DFT results

Sb2SnTe4 in R-3m, (0001) biaxial strain, ε∥ = +1.6%, ε⊥ = 0 by rev-vdW-DF2 => energy relative to the unstrained cell 4.676 meV/atom, mean in-plane stress, positive in tension 1.395 GPa
Mo2N5Zr3 in R-3m, (0001)-plane biaxial strain: -1.5% by PET-MAD-S 1.6 (machine-learned potential) => energy relative to the unstrained cell 6.434 meV/atom, mean in-plane stress, positive in tension -6.110 GPa
CdSSeZn in P3m1, (0001)-plane biaxial strain: -1% by PET-OMat-S (machine-learned potential) => energy relative to the unstrained cell 1.432 meV/atom, mean in-plane stress, positive in tension -0.928 GPa
B1 MgO, (111)-plane biaxial strain: +3% by PBEsol => energy relative to the unstrained cell 18.77 meV/atom, mean in-plane stress, positive in tension 10.51 GPa
NaCl-type SeSn, uniaxial [001] strain of +1.5% by LDA => energy relative to the unstrained cell 2.779 meV/atom, uniaxial stress, positive in tension 2.169 GPa
Ba2O6SnTa in P4/mmm, (001) biaxial strain, ε∥ = +4.5%, ε⊥ = 0 by SevenNet-0 (machine-learned potential) => energy relative to the unstrained cell 54.36 meV/atom, mean in-plane stress, positive in tension 12.06 GPa
CGe8Si7 in Cm, uniaxial [001] strain of -0.8% by GFN1-xTB (tight binding) => energy relative to the unstrained cell 0.487 meV/atom, uniaxial stress, positive in tension -0.882 GPa
Co2Cu3Ir2Ni in P1, (001) biaxial strain, ε∥ = +1.6%, ε⊥ = 0 by MACE-MPA-0 (machine-learned potential) => energy relative to the unstrained cell 8.666 meV/atom, mean in-plane stress, positive in tension 6.664 GPa